Simulation summary

Formula	System	Theory	Result
Ca:Hf0.5Zr0.5O2 in the antipolar Pbca phase, 3.12 cation% Ca, with compensating V_O on 1.56% of O sites	on a (001) polar-phase template at -1% epitaxial strain, in its own energetically favored orientation, one Zr16Hf15CaO63 quasirandom configuration	r2SCAN+rVV10	effective coordination number of Ca 6.0; mean bond length of Ca 2.295 Å; effective coordination number of Hf 6.7; mean bond length of Hf 2.122 Å; effective coordination number of Zr 6.7; mean bond length of Zr 2.142 Å
Ca:HfO2 in the antipolar Pbca phase, 3.12 cation% Ca, with compensating V_O on 1.56% of O sites	on a (111) polar-phase template at -2% epitaxial strain, in its own energetically favored orientation, one Hf31CaO63 quasirandom configuration	r2SCAN+rVV10	effective coordination number of Ca 5.9; mean bond length of Ca 2.278 Å; effective coordination number of Hf 6.7; mean bond length of Hf 2.117 Å; effective coordination number of O 3.4; mean bond length of O 2.118 Å